Computed values

PET-OMAD-S (machine-learned potential) gives MoGeSi [I4mm] a lowest optical phonon at the zone centre (negative if imaginary) of 199.6 cm⁻¹.

PBE gives AuInSeTe [R3m] a lowest optical phonon at the zone centre (negative if imaginary) of 27.80 cm⁻¹.

PET-OMat-S (machine-learned potential) gives Co4Cu [Immm] a lowest optical phonon at the zone centre (negative if imaginary) of 107.4 cm⁻¹.

PBE+D3(BJ) gives CaMg₂I₆ [C2/m] a lowest optical phonon at the zone centre (negative if imaginary) of 41.83 cm⁻¹.

PET-MAD-S 1.6 (machine-learned potential) gives SrAgCuSi [R3m] a lowest optical phonon at the zone centre (negative if imaginary) of 94.67 cm⁻¹.

SevenNet-l3i5 (machine-learned potential) predicts that Al₂CTe [R3m] has a lowest optical phonon at the zone centre (negative if imaginary) of 97.30 cm⁻¹.

PBEsol predicts that ordered CoP₀.₅As₀.₅ [Pmn2₁] has a lowest optical phonon at the zone centre (negative if imaginary) of 141.0 cm⁻¹.

PBEsol predicts that MnFe₂Co [P4mm] has a lowest optical phonon at the zone centre (negative if imaginary) of 203.8 cm⁻¹.

PET-OMAD-S (machine-learned potential) predicts that Y₂Al₃SnSi [Cm] has a lowest optical phonon at the zone centre (negative if imaginary) of 92.91 cm⁻¹.

MACE-MPA-0 (machine-learned potential) gives W3Mo2Si10 [Fmmm] a lowest optical phonon at the zone centre (negative if imaginary) of 98.26 cm⁻¹.

PET-OMat-S+D3(BJ) (machine-learned potential) predicts that ordered Sb₂Se₀.₅Te₂.₅ [C2/m] has a lowest optical phonon at the zone centre (negative if imaginary) of 44.87 cm⁻¹.

PBEsol gives In₂GaAl₂As₅ [R3m] a lowest optical phonon at the zone centre (negative if imaginary) of 35.64 cm⁻¹.

MACE-MPA-0+D3(BJ) (machine-learned potential) predicts that BiSbSe₂Te [C2/m] has a lowest optical phonon at the zone centre (negative if imaginary) of 42.27 cm⁻¹.

PBE predicts that NiZnAl₂ [P2₁/m] has a lowest optical phonon at the zone centre (negative if imaginary) of 82.68 cm⁻¹.

PBEsol gives Fe₂PtNi [Pmmm] a lowest optical phonon at the zone centre (negative if imaginary) of 120.8 cm⁻¹.

PBE gives FeNi₂ [I4/mmm] a lowest optical phonon at the zone centre (negative if imaginary) of 172.6 cm⁻¹.

MEAM (force field) predicts that CoNiAl₂ [P2₁] has a lowest optical phonon at the zone centre (negative if imaginary) of 129.4 cm⁻¹.

PET-OMat-S (machine-learned potential) predicts that GaAlAsSb [Cm] has a lowest optical phonon at the zone centre (negative if imaginary) of 45.76 cm⁻¹.

LDA predicts that CdZnCl₂Br₂ [Cm] has a lowest optical phonon at the zone centre (negative if imaginary) of 55.63 cm⁻¹.

MACE-MPA-0+D3(BJ) (machine-learned potential) predicts that ScCu₂AlO₄ [C2/m] has a lowest optical phonon at the zone centre (negative if imaginary) of 94.29 cm⁻¹.

SevenNet-0+D3(BJ) (machine-learned potential) gives Bi₂Sb₄Se₂Te₇ [Cm] a lowest optical phonon at the zone centre (negative if imaginary) of 29.10 cm⁻¹.

PET-OMat-S (machine-learned potential) predicts that HfNbW2C3 [R3m] has a lowest optical phonon at the zone centre (negative if imaginary) of 71.72 cm⁻¹.

MACE-MPA-0 (machine-learned potential) gives Sr₂HfRuO₆ [I4/m] a lowest optical phonon at the zone centre (negative if imaginary) of -36.35 cm⁻¹.

PBEsol gives Ta2Ga3 [P4/m] a lowest optical phonon at the zone centre (negative if imaginary) of 89.55 cm⁻¹.

PET-MAD-S 1.6 (machine-learned potential) predicts that SnGe4Se2Te3 [Cm] has a lowest optical phonon at the zone centre (negative if imaginary) of 41.51 cm⁻¹.

PET-OMAD-S (machine-learned potential) predicts that Ti₂ZrCN₂ [I4/mmm] has a lowest optical phonon at the zone centre (negative if imaginary) of 199.2 cm⁻¹.

PET-OMat-S (machine-learned potential) gives CoCu [P-6m2] a lowest optical phonon at the zone centre (negative if imaginary) of 110.8 cm⁻¹.

PET-OMat-S (machine-learned potential) predicts that W2MoGe2Si4 [C2/m] has a lowest optical phonon at the zone centre (negative if imaginary) of 149.9 cm⁻¹.

LDA gives BaAgNiP₂ [I-4m2] a lowest optical phonon at the zone centre (negative if imaginary) of 73.76 cm⁻¹.

MACE-MPA-0 (machine-learned potential) predicts that FeCoO₂ [P4/mmm] (remark: not the ground state) has a lowest optical phonon at the zone centre (negative if imaginary) of 138.4 cm⁻¹.

PBEsol gives ordered InP₀.₅Sb₀.₅ [R3m] a lowest optical phonon at the zone centre (negative if imaginary) of 39.92 cm⁻¹.

PET-OMat-S (machine-learned potential) predicts that CdMnTe2 [P-3m1] has a lowest optical phonon at the zone centre (negative if imaginary) of 58.14 cm⁻¹.